Computed values

Formula  Space group  Case  Theory  Distance from the Ti atom to its nearest neighbour, Se (charge +4) [Å]  Distance from the Ti atom to its nearest neighbour, Se (charge +3) [Å]  Distance from the Ti atom to its nearest neighbour, Se (charge +2) [Å]  Distance from the Ti atom to its nearest neighbour, Zn (charge +1) [Å]
MgZnSe$_2$  P$\bar{4}$m2, #115  titanium interstitial (Ti$_\text{i}$), alloy with an ordered atomic arrangement  r²SCAN+rVV10  2.40  2.48  2.69  2.66